Calculated properties

At the r2SCAN with HSE06 band edges level, a B-on-Si substitution in dibarium silicide in Pnma, no. 62 (remark: further charges may be stable) shows a unpaired electrons (charge +2) of 1.
According to DFT (r2SCAN), the (10-11) face of ScZr2N3 in P-3m1, no. 164 (Zr termination above N and Sc) has a work function of 3.1 eV.
At the DFT (r2SCAN) level, the (100) face of Eu2Ge in Pnma, no. 62 (Eu termination above Eu) shows a moment within spheres of topmost atoms (Eu) of 6.95 μB.
According to r2SCAN+rVV10 with HSE06 band edges, interstitial P in fibrous red phosphorus has a transition level above valence band (+1/0) of 1.10 eV, a transition level below conduction band (+1/0) of 1.24 eV, a transition level above valence band (0/-1) of 1.12 eV and a transition level below conduction band (0/-1) of 1.22 eV.